DFT results

At the PBEsol ΔSCF on r2SCAN+rVV10 geometries level, a surface Ta atom (bonded to 14 Ta, and to N of the adsorbate; 2.2 Å below the adsorbate-free surface's top heavy atom) beside reacted NF3 (split into N (on Ta) and 3 × F (on Ta)) on clean (110) surface of tantalum (areal coverage of 0.81 per square nanometer) (remark: its lab check passed, but had no case like this; other products may be lower) shows an EB(Ta 4f7/2) (EF = 0, calibrated to one experimental line) of 22.00 eV and a Ta 4f7/2 BE shift from the substrate signal of 0.43 eV.